DFT results

monoclinic ZrO2 (P21/c), Ga on Zr's site, charge 0, spin 1/2, about C1 symmetry, nucleus: Zr with 7 O at 2.05 to 2.29 Å, 2.29 Å from the atom with the most spin by PBEsol on HSE06 geometries (remark: a lower, rearranged state exists) → quadrupole interaction constant eQV_zz/h for zirconium-91 -32.1 MHz, spin-up minus spin-down electron count in the atom's Voronoi cell -0.011 electrons
aluminum nitride (AlN), zirconium-germanium pair (Zr_Al–Ge_Al), charge -1, spin 1/2, about Cs symmetry, nucleus: Al with 4 N at 1.88 to 1.90 Å, 5.3 Å from the atom with the most spin, mean of 2 alike by HSE06 (remark: the isotropic part lacks core polarization) → ²⁷Al Fermi contact coupling A_iso 8.49 MHz, ²⁷Al anisotropic hyperfine constant b (A∥ = a + 2b) 0.59 MHz
[TiO(C2H4NO2)2(OH)2]2- in aqueous media, distorted octahedral, singlet, ligand bound by 2 amine N and 1 carboxyl O; ligand, in any protonation state: glycinate by B3LYP-D4/C-PCM with no outer waters → O–H distance for the bond involving the most positive hydrogen atom 0.968 Å, ZPE 440.0 kJ mol⁻¹, coordination number of Ti 6
a-In-Zn-O (cation ratio In:Zn = 1:5), Zn atom (bonded to 5 O at 2.01 to 2.18 Å), defect-free, quenched sample 4 by r2SCAN with semicore states (remark: such values missed their lab check; a learned potential made the glass) → ⁶⁷Zn NMR quadrupolar coupling parameter C_Q 16.5 MHz
alpha-quartz germanium oxide (P3121), substitutional aluminum impurity at the germanium site (Al_Ge), net spin 2 μB at charge +1 and 1 μB at charge 0, in a metastable form at charge 0 by HISS (remark: such values missed their lab check) → emission bandwidth at 0 K for electron capture by a center of charge +1 0.65 eV
a-Ga-Zn-O (cation ratio Ga:Zn = 5:1), Zn atom (bonded to 3 O; 3.90 Å from the defect) at an O vacancy (charge 0; the missing O was bonded to 3 Ga; nearest metals Ga at 1.4 Å, Ga at 1.6 Å, Ga at 2.6 Å, Ga at 3.3 Å and Ga at 3.3 Å) by HSE06 on r2SCAN geometries (remark: such values missed their lab check; a learned potential made the glass; includes a lasting rearrangement of the glass) → ⁶⁷Zn NMR quadrupolar coupling parameter C_Q 42.5 MHz
gaseous SbCl3(SMe2), name: trichloro(dimethyl sulfide)antimony by ωB97M-V//ωB97X-D3(BJ) → Sb 5p component of the MO hosting the attached electron after geometry relaxation of the anion 74 %, Cl 3p component of the MO hosting the attached electron after geometry relaxation of the anion 22 %, root-mean-square radius of the excess electron's orbital at the optimized anion geometry 2.0 Å
Ge vacancy near the GeO2/Ge(001) interface, 0.1 Å into the amorphous GeO2 from interface 2, at a site bonded to 1 Ge + 3 O by HSE06 (remark: one site in one model; shallow levels aren't counted; includes a wider rearrangement of the stack) → charge state stable for all Fermi levels in the Ge band gap 0.00 e
non-crystalline In–Ga–Zn oxide with [In]:[Ga]:[Zn] = 2:1:2, O atom (bonded to 1 In, 1 Ga and 2 Zn; 2.56 Å from the defect) at two interstitial H from a split H2 (charge 0; as one H on metal and a hydroxyl; the metals nearest to either H are In at 1.9 Å, Zn at 2.4 Å, Zn at 2.4 Å, Zn at 2.5 Å and Zn at 2.5 Å) by r2SCAN (remark: not checked against measurements; a learned potential made the glass; with the core hole its sign may differ) → O 1s XPS binding energy shift (initial-state approximation) referenced to the mean of all O sites in the defect-free film -0.23 eV, initial-state contribution to the O 1s binding energy shift, referenced to the same atom with no defect present -0.35 eV
sinoite (disilicon dinitride oxide), substitutional bismuth impurity at the silicon site (Bi_Si), charge -2, spin 1/2, about C1 symmetry, nucleus: O with 2 Si at 1.64 Å, 2.82 Å from the atom with the most spin by r2SCAN on HSE06 geometries (remark: this charge is never the stable one) → ¹⁷O CQ -5.48 MHz, spin-up minus spin-down electron count in the atom's Voronoi cell 0.025 electrons
amorphous Ga2O3, O atom (bonded to 3 Ga; 2.76 Å from the defect) at interstitial H (charge +1; as a hydroxyl; nearest metals Ga at 2.4 Å, Ga at 2.4 Å, Ga at 2.5 Å, Ga at 2.5 Å and Ga at 2.6 Å) by HSE06 on r2SCAN geometries (remark: such values missed their lab check; a learned potential made the glass) → ¹⁷O quadrupolar coupling constant C_Q 4.66 MHz
inward N diffusion at W(100), 1.2 N atoms/nm², from its most stable site up to 2.15 Å deep to that 2.15 to 4.3 Å deep by r2SCAN+rVV10 + harmonic transition-state theory on rescaled rev-vdW-DF2 geometries and vibrations (remark: the same calculation in rev-vdW-DF2 missed its lab check) → log10 of the rate coefficient in 1/s at 200 °C -3.0, log10 of the rate coefficient in 1/s at 300 °C -0.3, log10 of the rate coefficient in 1/s at 400 °C 1.7
trinickel aluminide (Ni3Al) (Pm-3m), interstitial sulfur atom (S_i), most stable site, S next to 6 Ni by r2SCAN (remark: run without spin, though r2SCAN would give the crystal moments) → partial charge on sulfur from Bader analysis -0.64 e, S Bader volume 11.3 Å3
complex of one oxygen vacancy and 2 hydrogen atoms near the interface of Si4O5N2 on Si(001), 4.7 Å into the amorphous Si4O5N2 from interface 1 by HSE06 (remark: one site in one model; one charge is only metastable; the passivant doesn't stay bonded at the defect; its depth differs with its charge; this method missed its lab check) → ε(+1/0) − E_VBM, Si -3.75 eV
reaction Mo(CH2CHCH2)Cp(CO)2* + O* → Mo(CH2CHCH2)Cp(CO)* + CO2* on Mo(321) by rev-vdW-DF2 (remark: this method missed its lab check; an adsorbate's ring lies on the surface, and has nearly left its metal; the barrier may be too low, as DFT didn't follow the whole path) → activation energy Ea (reference: reactants adsorbed separately) 2.32 eV
monoclinic HfO2 (P21/c), In on Hf's site next to Nb on Hf's site, net spin 1 μB at charge +1 and 0 μB at charge 0 by HSE06 (remark: from an extrapolated curve; such values missed their lab check) → Franck–Condon shift dFC in charge state +1, from the geometry of charge state 0 1.07 eV, Huang–Rhys factor on the q = +1 potential energy surface, starting from the q = 0 structure 34